reduced-density amorphous InGaZnO4 (ρ = 5.24 g cm⁻³), In atom (neighbours O at 2.07, 2.10, 2.12, 2.25 and 2.29 Å; nearest metal Ga at 2.92 Å; 3.22 Å from the defect) at interstitial H (charge 0; as H on metal; nearest metals In at 2.3 Å, Ga at 3.1 Å, In at 3.1 Å, Zn at 3.2 Å and In at 3.2 Å)
functional: HSE06 on r²SCAN geometries
remark: a learned potential made the glass; this form is never the stable one in HSE06
net s spin on the atom (in its PAW sphere): -0.001 electrons
net p spin on the atom (in its PAW sphere): -0.001 electrons
net d spin on the atom (in its PAW sphere): 0.000 electrons

amorphous oxide with a metal composition of In:Ga:Zn = 1:1:2, In atom (neighbours O at 2.06, 2.07, 2.08, 2.17 and 2.23 Å; nearest metal Ga at 3.05 Å; 2.83 Å from the defect) at an O vacancy holding two H (charge +1; as two H on metals; the missing O was bonded to 1 In and 3 Zn; nearest metals Zn at 1.8 Å, Zn at 2.1 Å, In at 2.1 Å, Zn at 2.6 Å and Zn at 3.5 Å)
functional: LAK on r²SCAN geometries
remark: a learned potential made the glass; this form is never the stable one in HSE06
net s spin on the atom (in its PAW sphere): -0.002 electrons
net p spin on the atom (in its PAW sphere): -0.002 electrons
net d spin on the atom (in its PAW sphere): 0.000 electrons